Simulation summary

According to r²SCAN, chalcopyrite SnCdP2 [I-42d] has a refractive index for light polarized perpendicular to the c axis of 3.243 and a n_c of 3.288. Experiment gives it a refractive index of 3.1 (chalcopyrite, at 1600 nm, in the basal plane) and a refractive index of 3.1 (chalcopyrite, at 1600 nm).

According to r²SCAN, In2SeS2 [I41md] has a refractive index for light polarized perpendicular to the c axis of 2.208 and a n_c of 2.152.

According to r2SCAN and r2SCAN+rVV10, Zn3Te2Se [Cc] has a refractive index n for polarisation along θ = 47° from z, φ = 0° from x of 2.722, a refractive index n_b (E ∥ b) of 2.725 and a refractive index n for polarisation along θ = 43° from z, φ = 180° from x of 2.730.

At the r²SCAN level, CuPN2 [I-42d] shows a refractive index for light polarized perpendicular to the c axis of 2.474 and a n_c of 2.445.